Computed values

crystal  system  functional  remark  average inter-octahedral bond angle at the shared anions [deg]  maximum deviation of the cell angles from 90° [deg]
SrZrO₃ (perovskite)  orthorhombic Pnma, fully relaxed, pseudocubic setting with a ≤ b ≤ c  LDA  not checked against measurements  154.1  0.6